orthorhombic Ga4BiLi7O12 [Pmn2_1, orthorhombic] by r2SCAN+rVV10 -> shear elastic modulus 42 GPa, modulus of elasticity 108 GPa
Ni7Ti9O24 [P1] by r2SCAN+U -> shear elastic modulus 89 GPa, modulus of elasticity 233 GPa
orthorhombic GaSiHS [Pnma, orthorhombic] by r²SCAN -> shear elastic modulus 25 GPa, modulus of elasticity 58 GPa
orthorhombic HfSc3CN4 [Cmmm, orthorhombic] by r²SCAN -> shear elastic modulus 49 GPa, modulus of elasticity 134 GPa
orthorhombic Ta2Tl2O7 [Imma, orthorhombic] by r²SCAN -> shear elastic modulus 87 GPa, modulus of elasticity 223 GPa
orthorhombic In2BaO4 [Pnma, orthorhombic] by r²SCAN -> shear elastic modulus 63 GPa, modulus of elasticity 165 GPa
triclinic Pb3P4O13 [P1, triclinic] by r²SCAN -> shear elastic modulus 25 GPa, modulus of elasticity 66 GPa
hexagonal GaAg2O3 [P6_3/mcm, hexagonal] by r²SCAN -> shear elastic modulus 40 GPa, modulus of elasticity 109 GPa
La3CoGa2 [P4/mmm] by r²SCAN -> shear elastic modulus 28 GPa, modulus of elasticity 73 GPa
monoclinic Fe2O3 (iron(III) oxide) [C2/m, monoclinic] by r2SCAN+U -> shear elastic modulus 66 GPa, modulus of elasticity 175 GPa; vs measured: Fe2O3 (hematite, R-3c): shear modulus = 91 GPa (298 K, isotropic average), Young's modulus = 200 GPa (approximate)
Cs4KTiWO3F9 [Pm] by r²SCAN -> shear elastic modulus 13 GPa, modulus of elasticity 33 GPa
orthorhombic HfCs2S3 [Cmcm, orthorhombic] by r2SCAN+rVV10 -> shear elastic modulus 12 GPa, modulus of elasticity 33 GPa
monoclinic TaCo2SbO6 [P2_1, monoclinic] by r2SCAN+U+rVV10 -> shear elastic modulus 49 GPa, modulus of elasticity 133 GPa
hexagonal Au17Ag6Ni [P-62m, hexagonal] by r²SCAN -> shear elastic modulus 27 GPa, modulus of elasticity 77 GPa
monoclinic Hf9N8Te8 [Pm, monoclinic] by r²SCAN -> shear elastic modulus 31 GPa, modulus of elasticity 81 GPa
monoclinic Ga23BeRu8 [C2/m, monoclinic] by r²SCAN -> shear elastic modulus 60 GPa, modulus of elasticity 154 GPa
rhombohedral CrFeAg2Se4 [R3m, rhombohedral] by r²SCAN -> shear elastic modulus 21 GPa, modulus of elasticity 57 GPa
tetragonal InN (indium(III) nitride) [P4_2/mnm, tetragonal] by r²SCAN -> shear elastic modulus 47 GPa, modulus of elasticity 126 GPa
Y2C electride [R-3m] by r2SCAN+rVV10 -> shear elastic modulus 31 GPa, modulus of elasticity 80 GPa
tetragonal Tl2NaKTe4 [P4/mcc, tetragonal] by r2SCAN+rVV10 -> shear elastic modulus 12 GPa, modulus of elasticity 30 GPa
Zr2WC3 [P63/mmc] by r²SCAN -> shear elastic modulus 197 GPa, modulus of elasticity 479 GPa
triclinic KAg3Ru2S6O24 [P-1, triclinic] by r²SCAN -> shear elastic modulus 14 GPa, modulus of elasticity 37 GPa
Ta6Nb3Tl3N4 [P63/mcm] by PBEsol -> shear elastic modulus 92 GPa, modulus of elasticity 238 GPa
trigonal V2Al8LiRbO18 [P-3m1, trigonal] by r²SCAN -> shear elastic modulus 39 GPa, modulus of elasticity 98 GPa